Simulation summary

According to r²SCAN+rVV10, a supported Fe cluster of 2 atoms on α-SiO2(101) (cristobalite) with 4.9 single SiOH/nm² (remark: this method missed its lab check; reactions weren't searched for, so a lower one may exist) has a relative energy of the surface-bond-cleaving geometry versus the lowest-lying intact geometry of -1.98 eV.
According to r²SCAN, Pca2₁ HfO2 with 6.25% Na on cation sites, compensated by vacancies on 4.69% of O sites (mechanically free, single Hf30Na2O61 SQS, monodomain, long axis as 1, polarization as 3, sign of P taken from the fluorite reference) (remark: not checked against measurements; functionals disagree widely) has an e33 of -0.07 C/m2.
According to r²SCAN+rVV10, Pb/h-BN free-standing monolayer with a pentagon-heptagon grain boundary, tilt angle 21.8°, homoelemental N-N bonds (one Pb atom) (relaxed adsorption configuration, approached from below) has a q_Bader(Pb) of 1.16 e, a Pb magnetic moment (Hirshfeld) of 0.00 μ_B, a total magnetic moment of 0.0 μ_B and a minimum Pb–N separation of 2.15 angstrom.
At the r²SCAN level, magnesium diffusion by exchange with a vacancy in orthorhombic TiSi2 (titanium silicide) in Cmcm (on the Si site, paired with a V_Si, axes a < c < b) (remark: this method missed its lab check) shows a Q at fixed vacancy concentration of 0.80 eV.
According to r²SCAN+rVV10, the etch step F2(g) → F (on a further Si) + F (on the site's own Sn and its neighbour Si), with the surface's Sn-Si parted (the first reaction of F2 near the Sn-Si back bond of (*Si)2(*SiF)SnF; Sn in place of the reacting Si atom) on (2×1) Si(100) with one fluorine atom chemisorbed on each atom of the surface dimers (1.18 nm² surface cell) (remark: not checked against measurements) has a ΔE_ads prior to reaction (< 0 when bound) of -0.24 eV and a ΔE_rxn from isolated reactants to product of -6.84 eV.
At the r²SCAN+rVV10 level, an O vacancy near the interface of amorphous HfO2 on monolayer MoS2 (interface 2, depth 6.1 Å into a-HfO2, 3 hafnium neighbors) (remark: one site in one model; one charge is only metastable; not converged with the cell's size; a lower structure may be missing; the same calculation in HSE06 missed its lab check) shows an Et − EV (+2/+1, ML MoS2) of 3.27 eV.
At the DD-RSH-CAM level, indium on the germanium site in rutile GeO2 (remark: a further charge may be stable; this method missed its lab check) shows a highest stable charge q of 1 e.
At the r²SCAN level, a Si vacancy with added 4 H near the interface of Si3N4 on Si(001) (1.2 Å into the Si from interface 1) (remark: one site in one model; the defect moves or rebonds away from this site; includes a wider rearrangement of the stack; not checked against measurements) shows a total detachment energy of 4 H to free atoms at unchanged charge state +1 of 12.42 eV.
According to rev-vdW-DF2, the reaction CF3CHO* → CF3CO* + H* on Ir(111) precovered with 2.9 I per nm² (1.03 nm² cell) (remark: this method missed its lab check on clean surfaces' barriers; only an estimate, as no saddle converged; the clean surface's value is doubtful) has a TS energy shift, covered minus clean surface, gas-referenced of -0.13 eV.
At the r²SCAN level, gallium hopping between interstitial positions in zinc-blende InP in F-43m (path: the lowest for long-range travel, charge +1) shows a diffusion energy barrier of 1.10 eV.
According to r²SCAN molecular dynamics, the recoil ejection of HfCl from the surface of reconstructed, initially unterminated m-HfO2(001) with 2 Cl substituting for each O (0.9 per nm²) (single trajectory, recoil energy 20.65 eV, whole HfCl group kicked along the outward surface normal, 4 Hf–O bonds to the surface, group's Hf atom 1.77 Å below the topmost atom, 1.06 nm² cell, 0 K) (remark: may be off, as the trajectory didn't conserve energy well) has a potential energy change at 117.64 fs of 11.80 eV, a potential energy change at 144.55 fs of 13.68 eV, a potential energy change at 177.55 fs of 14.61 eV, a potential energy change at 222.55 fs of 15.10 eV and a potential energy change at 273.54 fs of 15.27 eV.
At the r²SCAN level, a Ga atom (bonded to 5 O; 3.64 Å from the defect) (the higher in coupling of 2 such) at interstitial H (charge +1; as a hydroxyl; nearest metals Ga at 2.4 Å, Ga at 2.4 Å, Ga at 2.8 Å, Zn at 2.9 Å and Ga at 3.0 Å) in amorphous oxide with a metal composition of In:Ga:Zn = 1:4:1 (remark: such values missed their lab check; a learned potential made the glass) shows a ⁷¹Ga C_Q of -7.6 MHz and an asymmetry parameter of the nuclear quadrupole interaction of 0.19.
According to PBEsol on rescaled r²SCAN geometries, O bound to the Ti vacancy in hexagonal Ti3SiC2 in P6_3/mmc (most stable inequivalent Ti site, 3 Ti neighbours around O, a single Si moved off its own site onto an Ti site, including the vacancy formation energy, O supplied by H2O with H2 as by-product, Ti removed to elemental Ti) (remark: not checked against measurements) has a solution energy E_sol excluding zero-point energy of 3.74 eV and a solution energy E_sol with r²SCAN ZPE of 3.53 eV.
According to HSE06 on r²SCAN+rVV10 geometries, orthorhombic Hf0.5Zr0.5O2 (Pbcn, nonpolar) doped with 3.12 cation% La and 1.56 anion% F (cell and ions relaxed to zero stress, single Zr16Hf15LaO63F SQS cell) (remark: not checked against measurements) has an E_HOMO − E_HOMO(polar Pca2_1 phase), anion-aligned of -0.29 eV and a conduction band edge relative to that of the polar Pca21 phase, with levels aligned at the anions of 0.19 eV.
According to ωB97M-V/C-PCM//B3LYP-D4, HF-induced Si–Si bond scission in the silicon model cluster SiF3–SiH(SiH3)2 in the aqueous phase (plus 3 explicit H2O, etchant conc. 1 M, proceeding associatively on a path other than the lowest found) (remark: this method missed its lab check) has a Δ‡G at 25 °C (greatest increase from the reactants or any preceding local minimum) of 101.9 kJ mol⁻¹.
At the ωB97M-V//r²SCAN+rVV10 level, GaMe3 adsorbed on GaN(10-10), with one OH on each top Ga and one H on each top N (molecular adsorption, coverage 1.01 nm⁻²) (remark: not checked against measurements) shows an adsorption energy (negative if bound) of -1.02 eV.
According to PBEsol + defect scattering theory, the nitrogen interstitial in trigonal Cu-Al compound Cu2Al3 in P-3m1 (forcing a single Cu atom off its regular site) (remark: not checked against measurements; less reliable, as a host atom has left its site) has a Tr(Δρ0)/(3c) (c → 0) of 29.5 μΩ cm per at.%.
At the r²SCAN level, an O atom (bonded to 2 In and 2 Zn; 3.43 Å from the defect) at interstitial H (charge +1; as a hydroxyl; nearest metals Zn at 2.3 Å, In at 2.5 Å, In at 2.6 Å, In at 2.8 Å and In at 2.9 Å) in amorphous indium zinc oxide with an atomic In:Zn ratio of 1:2 (remark: such values missed their lab check; a learned potential made the glass) shows a nuclear quadrupole coupling constant C_Q of ¹⁷O of -2.18 MHz and an asymmetry parameter of the nuclear quadrupole interaction of 0.84.
According to r²SCAN, a Ga atom (with a share of the trapped electrons; neighbours O at 1.94, 1.98, 2.04 and 2.10 Å; nearest metal Ga at 2.55 Å; 1.72 Å from the defect) at an O vacancy (charge 0; the missing O was bonded to 3 Ga; nearest metals Ga at 1.4 Å, Ga at 1.7 Å, Ga at 2.8 Å, Ga at 3.1 Å and Ga at 3.3 Å) in amorphous In-Ga oxide (In:Ga = 1:5) (remark: such values missed their lab check; a learned potential made the glass; includes a lasting rearrangement of the glass) has a ⁷¹Ga C_Q of 32.7 MHz and an asymmetry parameter of the nuclear quadrupole interaction of 0.03.
According to r²SCAN, orthorhombic HfO2 (Pbcn, nonpolar) doped with 6.25 cation% Gd and 3.12 anion% F (cell and ions relaxed to zero stress, single Hf30Gd2O62F2 SQS cell) (remark: not checked against measurements; 4f levels left out) has a calculated band gap (counting any defect levels) of 5.31 eV.
According to r²SCAN, an O atom (bonded to 2 In and 2 Zn; 2.98 Å from the defect) at interstitial H (charge -1; as H on metal; nearest metals In at 1.8 Å, In at 2.3 Å, In at 2.5 Å, In at 3.1 Å and In at 3.1 Å) in amorphous In-Zn oxide (In:Zn = 5:1) (remark: not checked against measurements; a learned potential made the glass; usually not the lowest form at this charge; includes a lasting rearrangement of the glass; without the cell's charged background, about 0.2 eV higher per unit of positive charge; with the core hole its sign may differ) has an initial-state ΔBE(O 1s) vs. the O mean in the defect-free film of -0.45 eV and an initial-state ΔBE(O 1s) vs. the same atom without the defect of -0.19 eV.
At the r²SCAN level, a defect pair of gallium on the aluminum site and an aluminum-site vacancy in wurtzite AlN in P6_3mc (μ_tot(q = -1) = 2 μB, μ_tot(q = -2) = 1 μB) shows a ΔQ (-1/-2) of 1.04 amu^½ Å and a maximum ionic displacement between the -1 and -2 charge states of 0.10 angstrom.
According to rev-vdW-DF2, the splitting of AlH(CH3)2* into AlH(CH3)* and CH3* on the NiAl(100) surface with aluminum as the outermost layer (remark: this method puts whole depositions too far uphill) has a reaction energy relative to isolated adsorbed species, without coadsorbate interactions of -0.66 eV.
According to GGA-PBEsol, Pca2₁ Hf0.5Zr0.5O2 with 12.5% Tm on cation sites, compensated by vacancies on 3.12% of O sites (mechanically free, single Hf14Zr14Tm4O62 SQS, monodomain, long axis as 1, polarization as 3, sign of P taken from the fluorite reference) (remark: not checked against measurements) has a d31 of 3.2 pm/V, a d32 of -3.6 pm/V, a d15 of 4.5 pm/V and a d24 of 11.6 pm/V.